At the r2SCAN with HSE06 band edges level, the point defect Li_Mg in Ag1 In1 Mg2 S4 (I-42m, tetragonal) (remark: further charges may be stable) shows an emission width at 300 K (electron capture at charge 0) of 0.32 eV.

At the r2SCAN+rVV10 level, the (101) face of Bi4 Ca10 O3 (I4/mmm, tetragonal) (Ca termination above Bi) shows a work function of 2.64 eV.

According to r2SCAN+rVV10, Hf1 S4 V1 (C2/m, monoclinic) has a volume of 20.1 Å³ per atom.

According to r2SCAN+rVV10 with HSE06 band edges, the point defect H_i in Al1 In1 Sb2 (I-42d, tetragonal) (at the allowed chemical potentials that minimize its formation energy) has a formation energy with Fermi level in mid gap of 1.73 eV.

At the r²SCAN level, the (100) face of xenotime TmPO4 (O termination above TmPO2) shows a surface energy of 0.82 J/m².

According to r2SCAN with HSE06 band edges, the point defect F_O in O6 Rh1 Sr2 Ta1 (I4/m, tetragonal) (8h site at (0.22, 0.29, 0), under the most favorable growth conditions for the defect) (remark: further charges may be stable) has a formation energy with Fermi level in mid gap of 1.48 eV.

At the r2SCAN with HSE06 band edges level, the point defect P_i in chalcopyrite MgSiP2 (I-42d, tetragonal) shows a transition level above valence band (+3/+1) of 0.14 eV, a transition level below conduction band (+3/+1) of 1.86 eV, a transition level above valence band (+1/0) of 1.01 eV, a transition level below conduction band (+1/0) of 0.99 eV, a transition level above valence band (0/-1) of 1.31 eV and a transition level below conduction band (0/-1) of 0.69 eV.

At the r²SCAN level, the (110) face of S2 Zr9 (I41/amd, tetragonal) (2 Zr termination above 2 Zr) shows a tensile surface stress averaged over directions of 1.2 N/m.

At the r2SCAN with HSE06 band edges level, the point defect Pm_Cu in Cu2 Ga2 S1 Se3 (C2, monoclinic) (remark: further charges may be stable) shows an emission width at 300 K (hole capture at charge 0) of 0.37 eV.

As measured, GeTe (R3m) has an electron affinity of 4.2 eV (2e+20 carriers per cm³, from Al-Al2O3-GeTe junction, tunnelling). According to HSE, the (100) surface of GeTe (Pnma) (ending in Ge over Te, from the bulk band edges) has an electron affinity of 3.94 eV.

According to r2SCAN with HSE06 band edges, interstitial H in Y4Al2O9 (P21/c) has a transition level above valence band (+1/-1) of 3.91 eV and a transition level below conduction band (+1/-1) of 2.22 eV.

According to r²SCAN, the (0001) face of Ga2 Li3 (R-3m, rhombohedral) (a half layer of Li termination above Li and Ga) has a surface energy of 0.71 J/m².

According to r²SCAN, the (010) face of C2 Ta2 V1 (C2/m, monoclinic) (C2 Ta2 V1 termination above C2 Ta2 V1) has a surface energy of 2.22 J/m².

According to r2SCAN with HSE06 band edges, the point defect N_O in C-type La2O3 (at the allowed chemical potentials that minimize its formation energy) has a formation energy with Fermi level at valence band top (charge +3) of -2.79 eV, a formation energy with Fermi level at valence band top (charge +2) of -1.76 eV, a formation energy with Fermi level at valence band top (charge 0) of 1.65 eV and a formation energy with Fermi level at valence band top (charge -1) of 3.85 eV.

At the r2SCAN with HSE06 band edges level, the point defect Vac_Ag in Ag2 O9 Ti4 (C2/m, monoclinic) (Wyckoff 4i, at 0.02 0 0.38 in direct coordinates) (remark: further charges may be stable) shows a transition level above valence band (0/-1) of 0.76 eV and a transition level below conduction band (0/-1) of 2.42 eV.

According to r2SCAN with HSE06 band edges, Mn on Al's site in RbAlSiO4 (Pna21) has a transition level above valence band (+2/+1) of 0.84 eV, a transition level below conduction band (+2/+1) of 5.41 eV, a transition level above valence band (+1/0) of 1.86 eV, a transition level below conduction band (+1/0) of 4.39 eV, a transition level above valence band (0/-1) of 3.66 eV and a transition level below conduction band (0/-1) of 2.59 eV.

At the r²SCAN level, the (010) face of calcio-olivine (Ca2SiO4) (a half layer of Ca termination above O, from the bulk band edges) shows an electron affinity of 0.78 eV.

According to HSE, a nearest-neighbor Ge_Zr–Ga_Zr pair in monoclinic ZrO2 has a net spin moment (charge 0) of 1 μB, a net spin moment (charge -1) of 0 μB and a net spin moment (charge -3) of 0 μB.

According to DD-RSH-CAM, the point defect H_i in chalcopyrite AgGaSe2 (I-42d, tetragonal) has a transition level above valence band (+1/-1) of 1.59 eV and a transition level below conduction band (+1/-1) of 0.30 eV.

According to r²SCAN, the (110) face of Al2 Se4 Zn1 (Fd-3m, cubic) (a half layer of Se termination above a half layer of Al, a half layer of Se and ZnAlSe2) has an outer atoms move out from slab middle (Se) of 0.22 Å.

According to r²SCAN, the (10-10) face of Au2 Ga1 Mg1 (P63/mmc, hexagonal) (a half layer of Ga termination above MgAu2) has a work function of 4.15 eV.

According to r2SCAN with HSE06 band edges, the point defect Nb_Ti in n = 2 Ruddlesden–Popper Sr3Ti2O7 has a transition level above valence band (+1/0) of 3.44 eV and a transition level below conduction band (+1/0) of 0.00 eV.

At the r²SCAN level, the (110) face of Al1 Co2 Cr1 (Fm-3m, cubic) (Al1 Co2 Cr1 termination above Al1 Co2 Cr1) shows a tensile surface stress averaged over directions of 0.5 N/m.

At the HSE level, the (101) surface of NdSeF (P4/nmm) (ending in Se over F, from the bulk band edges) (remark: 4f levels left out) shows an ionization potential of 6.16 eV.

According to HSE, the point defect Al_Mg in alpha-MgSO4 (remark: further charges may be stable) has a transition level above valence band (+1/0) of 6.34 eV and a transition level below conduction band (+1/0) of 1.44 eV.

According to r²SCAN, the (101) face of Ge3 Y2 (Immm, orthorhombic) (Y termination above 2 Ge) has a work function of 2.92 eV.

At the HSE level, the point defect W_i in Ca3 O6 W1 (R-3, rhombohedral) shows a transition level above valence band (+6/+5) of 1.76 eV, a transition level below conduction band (+6/+5) of 3.11 eV, a transition level above valence band (+3/+2) of 2.68 eV, a transition level below conduction band (+3/+2) of 2.19 eV, a transition level above valence band (+2/+1) of 3.54 eV and a transition level below conduction band (+2/+1) of 1.33 eV.

At the r2SCAN+rVV10 with HSE06 band edges level, As on Ge's site in orthorhombic GeS (Pnma) shows a zero phonon line (hole capture at charge -1) of 0.94 eV, a relaxation energy (hole capture at charge -1) of 0.67 eV, a mean phonon energy (hole capture at charge -1) of 13 meV, a lower bound on the Huang Rhys factor (hole capture at charge -1) of 52.4 and a classical barrier to nonradiative capture (hole capture at charge -1) of 0.03 eV.

According to r²SCAN, the (101) face of Ba2 O3 Pd1 (Immm, orthorhombic) (Ba termination above O, from the bulk band edges) has an ionization potential of 2.04 eV.

At the r2SCAN with HSE06 band edges level, the point defect Li_Zn in B1 Cl2 O3 Rb1 Zn2 (R32, rhombohedral) (remark: further charges may be stable) shows a zero phonon line (electron capture at charge 0) of 3.86 eV, a relaxation energy (electron capture at charge 0) of 1.78 eV, a mean phonon energy (electron capture at charge 0) of 54 meV, a classical barrier to nonradiative capture (electron capture at charge 0) of 0.61 eV, an emission peak if radiative (electron capture at charge 0) of 2.08 eV and an emission width at 300 K (electron capture at charge 0) of 0.83 eV.

At the r2SCAN+rVV10 with HSE06 band edges level, the point defect Pr_Sr in Mg2 Sb2 Sr1 (P-3m1, trigonal) (at the allowed chemical potentials that minimize its formation energy) shows a formation energy with Fermi level in mid gap of -0.19 eV.

According to r²SCAN, the (001) face of Er1 Pt2 Si2 (P4/nmm, tetragonal) (Si termination above 2 Pt) has a work function of 4.56 eV.